Q: What does r2SCAN molecular dynamics give for the recoil ejection of F from the surface of rearranged form of amorphous HfO2 with F (kick along the outward normal to the F atom, which has 1 F-Hf bond to the surface and is outermost, 1.19 nm² cell at 0 K) (remark: not checked against measurements; the fragment may still share charge with the slab where its flight was stopped; a learned potential made the glass; from the kinematics of one elastic head-on hit from behind, so not a sputtering threshold)?
A: The minimum He ion energy to give the threshold recoil is 13.6 eV, the minimum Ne ion energy to give the threshold recoil is 7.84 eV, the minimum Ar ion energy to give the threshold recoil is 8.96 eV, the minimum Kr ion energy to give the threshold recoil is 13.0 eV, the minimum Xe ion energy to give the threshold recoil is 17.7 eV and the minimum electron energy to give the threshold recoil is 63.8 keV.